Formula; Space group; Functional; E_f [eV atom⁻¹]
TlSe-type In0.5Ga0.5Se; I4/mcm; r²SCAN+rVV10; -0.6